Crystal & Space group & System & Theory & Calculated minimum vertical band gap [eV] & lab value \\
\hline
SnSiO4 & Cmmm & +1.5% biaxial strain in the (010) plane & PBE0@PBE & 4.354 & - \\
Zr3N4 & I-43d, #220 & - & GGA-PBEsol & 1.612 & Zr3N4 (cubic (c-Zr3N4), I-43d): band gap 1.6 eV \\